1. bare (110) face of tungsten, reaction MoO2Cl2 → MoOCl2* + O* at a full inhibitor layer of ethanol (bound by EtOH → C2H5O* + ½ H2; 6.7 per nm²), less one molecule per cell,, 1.48 nm² cell: optB88-vdW//r²SCAN+rVV10 (remark: not checked against measurements; other bonds change too; the reference layer relaxed to a lower form) energy change of reaction from isolated reactants to adsorbed products -3.45 eV
2. amorphous HfO2 with 6.7 OH/nm², reaction Hf(NMe2)4 → HfC8H24N4(H)* (in which the surface's O-H bond parts, with what it took from the surface in brackets; Hf(NMe2)4 = tetrakis(dimethylamido)hafnium) at a full inhibitor layer of 1,2-ethanedithiol (bound by ethanedithiol + OH* → C2H5S2* + H2O; 3.3 per nm²), less one molecule per cell,, 1.19 nm² cell: rev-vdW-DF2//r²SCAN+rVV10 (remark: not checked against measurements; one patch of a glass that a learned potential made) energy change of reaction from isolated reactants to adsorbed products -1.61 eV
3. a-SiO2 (4.1 OH/nm²) bearing O-WCl4* from O-H* + WCl5 → O-WCl4* + HCl, reaction WCl4* + H2 → WHCl3* + HCl, 1.45 nm² cell: rev-vdW-DF2//r²SCAN+rVV10 (remark: not checked against measurements; one patch of a glass that a learned potential made; the precursor's own reaction is doubtful; the slab has a lower form) energy change of reaction from isolated reactants to adsorbed products 0.79 eV, overall reaction energy, separated reactants to separated products 1.25 eV, reaction energy for desorption of the gaseous product 0.47 eV
4. amorphous Si2N2O (1.7 NH2/nm², 3.4 OH/nm², 3.4 NH/nm²), reaction N-H* + Ru(PhEt)(Et-chd) → N-Ru(Et-chd)(PhEt·H)* (Ru(PhEt)(Et-chd) = (1-ethyl-1,4-cyclohexadiene)(ethylbenzene)ruthenium), 1.18 nm² cell: HSE06-D3(BJ)//r²SCAN+rVV10 (remark: not checked against measurements; its edge-sharing tetrahedra may be unusually reactive; one patch of a glass that a learned potential made; the slab has a lower form) energy change of reaction from isolated reactants to adsorbed products 0.25 eV
5. amorphous Si3N4 surface with 4.3 NH2 nm⁻² and 4.3 NH nm⁻², reaction N-H* + HfCl4 → N-HfCl3* + HCl at a full inhibitor layer of pinacolborane (bound by HBpin + H* → BC6H12O2* + H2; 1.7 per nm²), 1.16 nm² cell: rev-vdW-DF2//r²SCAN+rVV10 (remark: not checked against measurements; its edge-sharing tetrahedra may be unusually reactive; one patch of a glass that a learned potential made; the slab has a lower form) energy change of reaction from isolated reactants to adsorbed products -0.47 eV
6. bare Cu(111), reaction MoO2(acac)2 → MoO(acac)2* + O* (MoO2(acac)2 = bis(acetylacetonato)dioxomolybdenum), 1.48 nm² cell: rev-vdW-DF2//r²SCAN+rVV10 (remark: not checked against measurements) energy change of reaction from isolated reactants to adsorbed products -0.39 eV
7. bare (0001) face of ruthenium, reaction Ta(NtBu)(NMe2)3 → C10H26N4Ta* + H* (by C-H scission; Ta(NtBu)(NMe2)3 = (tert-butylimido)tris(dimethylamido)tantalum) at a full inhibitor layer of butanethiol (bound by BuSH → C4H9S* + ½ H2; 5.7 per nm²), less one molecule per cell,, 1.57 nm² cell: r²SCAN+rVV10 (remark: not checked against measurements) energy change of reaction from isolated reactants to adsorbed products 1.05 eV
8. bare (111) face of rhodium, reaction Ru(EtCp)2 → Ru(EtCp)* + EtCp* (Ru(EtCp)2 = bis(ethylcyclopentadienyl)ruthenium) at a full inhibitor layer of (dimethylamino)trimethylsilane (bound by SiMe3(NMe2) → SiC5H14N* + ½ H2; 2.0 per nm²), less one molecule per cell,, 0.99 nm² cell: r²SCAN+rVV10 (remark: not checked against measurements; r2SCAN+rVV10's magnetism here may be an artefact) energy change of reaction from isolated reactants to adsorbed products -1.86 eV